Calculated properties

## the reaction Ru(acac)2(CO)2* → Ru(acac)(CO)2* + acac* on Ru(10-15) precovered with 5.9 Al per nm², 1.69 nm² cell, acac: acetylacetonate
harmonic transition-state theory on optB88-vdW//rev-vdW-DF2 results
remark: the same calculation in rev-vdW-DF2 missed its lab check on clean surfaces' barriers; the barrier may be too high, as the path starts above the reactants' lowest state; an earlier saddle may be higher; may be too fast, as any rise to the separated fragments isn't counted
log10 of the forward rate coefficient in s⁻¹ at 200 °C: 6.3
log10 of the forward rate coefficient in s⁻¹ at 300 °C: 7.4
log10 of the forward rate coefficient in s⁻¹ at 400 °C: 8.1
log10 γ at 300 °C, γ = reaction probability per gas-surface collision: 0.0

## reaction Rh(acac)(cod)* + O* → Rh(cyclo[CH2CH2CHCHCH2CHCHCH])(acac)* + OH* on Rh(111) precovered with 5.1 O per nm², 1.57 nm² cell, acac: acetylacetonate, cod: 1,5-cyclooctadiene
harmonic transition-state theory on r2SCAN+rVV10//rev-vdW-DF2 results
remark: the same calculation in rev-vdW-DF2 missed its lab check on clean surfaces' barriers; the slab's lower magnetic state isn't used; may be too fast, as any rise to the separated fragments isn't counted
log10 k$_{fwd}$ (s⁻¹ per site, unit coverages) at 200 °C: -0.3
log10 k$_{fwd}$ (s⁻¹ per site, unit coverages) at 300 °C: 2.0
log10 k$_{fwd}$ (s⁻¹ per site, unit coverages) at 400 °C: 3.6

## the reaction Ir(C2H4)2(acac)* → Ir(C2H4)(acac)* + C2H4* on Ir(211) precovered with 1.6 acac per nm², 1.82 nm² cell, acac: acetylacetonate
harmonic transition-state theory on r2SCAN+rVV10//rev-vdW-DF2 results
remark: the same calculation in rev-vdW-DF2 missed its lab check on clean surfaces' barriers; the layer has a lower arrangement that the search missed; the barrier may be too high, as the path starts above the reactants' lowest state; the layer rearranges into a higher form than its reference, and a lower one may exist; the search may have missed a lower arrangement of the layer; DFT didn't follow the whole path; may be too fast, as any rise to the separated fragments isn't counted
log10 of the forward rate coefficient in s⁻¹ at 200 °C: 5.6
log10 of the forward rate coefficient in s⁻¹ at 300 °C: 6.8
log10 of the forward rate coefficient in s⁻¹ at 400 °C: 7.6
base-10 logarithm of the reaction probability per incident gas molecule at 300 °C, if not blocked by the layer: 0.0

## elementary step CH$_{3}$CH(CH$_{2}$)CH$_{3}$* → CH$_{3}$C(CH$_{2}$)CH$_{3}$* + H* at the Al/Ru-terminated (110) surface of RuAl
harmonic transition-state theory on optB88-vdW//rev-vdW-DF2 results
remark: the same calculation in rev-vdW-DF2 missed its lab check on barriers
log10 of the forward rate coefficient in s⁻¹ at 200 °C: 12.7
log10 of the forward rate coefficient in s⁻¹ at 300 °C: 12.8
log10 of the forward rate coefficient in s⁻¹ at 400 °C: 12.9
log10 of the reverse reaction rate per site in s⁻¹ at unit coverages and 300 °C: 8.2

## the reaction CHCHCHCHCH* → CHCHCH* + C2H2* on Co/Si-terminated CoSi2(110)
harmonic transition-state theory on rev-vdW-DF2 results
remark: this method missed its lab check on barriers
log10 of the forward rate coefficient in s⁻¹ at 200 °C: 3.8
log10 of the forward rate coefficient in s⁻¹ at 300 °C: 5.4
log10 of the forward rate coefficient in s⁻¹ at 400 °C: 6.5
log10 of the reverse reaction rate per site in s⁻¹ at unit coverages and 300 °C: -2.6

## Mo(CH$_{2}$CHCHCH$_{2}$)$_{3}$* dissociation to Mo(CH$_{2}$CHCHCH$_{2}$)$_{2}$(CH$_{2}$CHCHCH)* + H* on O/Mo(110) with 11.4 O atoms/nm², 1.75 nm² cell
harmonic transition-state theory on r2SCAN+rVV10//rev-vdW-DF2 results
remark: the same calculation in rev-vdW-DF2 missed its lab check on clean surfaces' barriers; the layer has a lower arrangement that the search missed; a lower path may have been missed; may be too fast, as any rise to the separated fragments isn't counted
log10 of the forward rate coefficient in s⁻¹ at 200 °C: 7.2
log10 of the forward rate coefficient in s⁻¹ at 300 °C: 8.2
log10 of the forward rate coefficient in s⁻¹ at 400 °C: 9.0